magnesium gallium selenide Mg₂Ga₂Se₅ (#164), n-type carriers by HSE06 with spin–orbit coupling → Seebeck coefficient α for a doping density of 1e+18/cm³ at 600 K -354 μV K⁻¹, Seebeck coefficient α for a doping density of 1e+19/cm³ at 600 K -171 μV K⁻¹, Seebeck coefficient α for a doping density of 1e+20/cm³ at 600 K -51 μV K⁻¹